First-principles data

According to DFT (r2SCAN), HfZr6Al (No. 123) has a 5d-projected local density of states at the Fermi level per eV per hafnium atom of 1.11, a 4d-projected local density of states at the Fermi level per eV per zirconium atom of 1.13 and a 3p-projected local density of states at the Fermi level per eV per aluminum atom of 0.43. According to hybrid DFT (HSE06), NiTa2O6 (P42/mnm) has a calculated E_g (direct) of 4.51 eV and a calculated E_g^SOC of 4.41 eV. According to DFT (r2SCAN), CsKTl2F4 (No. 10) has a ⟨q_Bader⟩(Cs) of 0.88 e, a ⟨q_Bader⟩(K) of 0.88 e, a ⟨q_Bader⟩(Tl) of 0.82 e and a ⟨q_Bader⟩(F) of -0.85 e. According to DFT (r2SCAN), Ca6PdAg (No. 139) has an ε″ (interband, 3 eV) of 2.9 and an ε″ (interband, 5 eV) of 2.9. According to DFT (r2SCAN), LaFe4Al8 (No. 139) has an electronic density of states at the Fermi level N(E_F) of 0.49 per eV per atom. At the DFT (r2SCAN) level, MgRh2B (No. 51) shows a 4d-projected local density of states at the Fermi level per eV per rhodium atom of 0.40 and a 2p-projected local density of states at the Fermi level per eV per boron atom of 0.16. At the DFT (r2SCAN) level, Mg8Ag2Sn (Imm2) shows a ⟨q_Bader⟩(Mg) of 1.33 e, a ⟨q_Bader⟩(Ag) of -3.73 e and a ⟨q_Bader⟩(Sn) of -3.19 e. At the DFT (r2SCAN) level, Na5AmO4 (No. 71) shows a Fermi-level density of states g(E_F) in the presence of SOC of 0.05 per eV per atom.